First-principles data

We ran r2SCAN meta-GGA on MgGaSb [Pnma] and found that its (ρλ)_max (worst transport axis) is 192 ×10⁻¹⁶ Ω m².
We ran r²SCAN+rVV10 shifted to the HSE06 gap on monoclinic KAgZnCl5 [C2/c, No. 15] and found that its refractive index n (λ → ∞) is 2.60, its electronic dielectric constant is 6.75, its long-wavelength Δn is 1.590, its birefringence value (Δn) at λ = 589 nm is 2.093, its direct-transition absorption onset at α = 1 × 10⁴ cm⁻¹ is 1.27 eV and its calculated E_onset − Eg is 0.13 eV.
We ran r2SCAN meta-GGA on orthorhombic Mo2CoIr [Pmm2, No. 25] and found that its ωp is 4.74 eV, its √⟨v_F²⟩ is 3.97 ×10⁵ m/s, its product of electrical resistivity ρ and carrier mean free path λ is 9.44 ×10⁻¹⁶ Ω m², its minimum plasma frequency is 4.07 eV, its maximum plasma energy ħω_p is 5.12 eV and its product of resistivity and electron mean free path along the most favourable axis is 8.11 ×10⁻¹⁶ Ω m².
We ran r2SCAN meta-GGA on triclinic Pd7Au3In [P1, No. 1] and found that its calculated band gap with SOC is 0.00 eV.